Calculated properties

Calculations on Sc₃Al₂As₃Se₃ (Pmm2, no. 25) with DFT-r2SCAN yield a density of 3.511 g/cm³, a mean distance to the nearest neighbour of 2.474 Å, a lattice constant a of 4.116 Å, a lattice constant b of 12.58 Å, a lattice constant c of 5.941 Å and a mean distance from Al to its 4 nearest neighbours of 2.462 Å. With BEEF-vdW, we obtain for Nb₆Mn₇ (101̄1) (R3̄m, no. 166) (8.2 Å film) a work function of 4.22 eV. With r2SCAN+D3(BJ), we obtain for Cu₂AlBSe₄ (100) (I4̄, no. 82) (13.4 Å film) an electron affinity of 4.85 eV. Calculations on ScTaAu₈ (P4/m, no. 83) with DFT-HSE06 yield a density of states within about 0.4 eV of the Fermi level of 0.263 states/eV per atom, a shear modulus (Hill average) of 47.87 GPa, a Young's modulus (Hill average) of 130.5 GPa, a highest zone-centre vibration of the computed cell of 224.2 cm⁻¹, a Poisson's ratio (Hill average) of 0.364 and a longitudinal speed of sound in a polycrystal of 3.608 km/s. Calculations on AgIn₂Te₃I (010) (Cm, no. 8) (8.9 Å film) with DFT-HSE06 (remark: doubtful: it includes the strain energy of another functional's geometry) yield a surface energy of 0.29 J/m². With r2SCAN+D4, we obtain for the (100) surface of K4AgCl5 (I4) (14.3 Å film) an ionization potential of 5.44 eV. Calculations on RuSn₂ (I4/mcm, no. 140) with DFT-HSE06 yield a density of states within about 0.4 eV of the Fermi level of 0.462 states/eV per atom. Calculations on Nb (Fd3̄m, no. 227) with LDA (VWN) yield a density of states within about 0.4 eV of the Fermi level of 1.072 states/eV per atom. With DFT-HSE06, we obtain for La₂SbTe₃ (100) (P4/nmm, no. 129) (8.8 Å film) an ionization potential of 4.92 eV. With DFT-HSE06, we obtain for La₂FeZnC (P4/mmm, no. 123) a density of states within about 0.4 eV of the Fermi level of 0.437 states/eV per atom. With HISS, we obtain for MgC₂ (110) (P4₂/mnm, no. 136) (11.1 Å film) a calculated smallest direct gap of 4.424 eV. Calculations on Ge substituting for Zn in InGaZnO4 (R3m) (1 in 4) with DFT-HSE06 (remark: doubtful: it includes the strain energy of another functional's geometry) yield a substitution energy of 2.54 eV. With DFT-HSE06, we obtain for Mo₃Ge₂Si₄ (101) (I4/mmm, no. 139) (9.6 Å film) (remark: doubtful: it includes the strain energy of another functional's geometry) a surface energy of 2.63 J/m². Calculations on Hf substituting for Ta in LiCu2TaSe4 (P-42m) (1 in 4) with DFT-PBEsol yield a substitution energy of -0.15 eV. With DFT-r2SCAN, we obtain for AlBNSb (P3m1) a volume of 14.5 Å³ per atom. With DFT-PBEsol, we obtain for Zr substituting for Ni in NiAl2O4 (I41/amd) (1 in 4) a substitution energy of -4.81 eV. Calculations on the neutral Va_{Al} defect (site 3 of 3) in Al₃PAs₂ (C2, no. 5) (48-atom cell) with DFT-r2SCAN yield a mean outward shift of the defect site's first shell of neighbours of -0.146 Å and a largest shift of a host atom of 0.239 Å. Calculations on SrMg₂Rh₂ (P4/mbm, no. 127) with PET-MAD-S 1.6 (machine-learned potential) yield a volume of 18.9 Å³ per atom. Calculations on NbMoSe₃Te (Pmn2₁, no. 31) with rVV10 yield a lowest optical phonon at the zone centre (negative if imaginary) of 17.97 cm⁻¹. With DFT-PBEsol, we obtain for Ba2HoTaO6 (Fm-3m) a net magnetic moment of 0.40 μB per atom. With optB86b-vdW, we obtain for a (010)-oriented surface of lapieite (CuNiSbS₃) (11.1 Å film) an electron affinity of 5.13 eV. With DFT-HSE06, we obtain for Ba₂HgPSb (010) (P2₁/m, no. 11) (11.7 Å film) an electron affinity of 2.89 eV. Calculations on the (110) surface of Nb4Mo (I4/m) (10.3 Å film) with DFT-HSE06 yield a work function of 3.68 eV. With DFT-r2SCAN, we obtain for the (311) surface of L12 MnNi3 (Pm-3m) (5.3 Å film) a net magnetic moment of 1.56 μB per atom.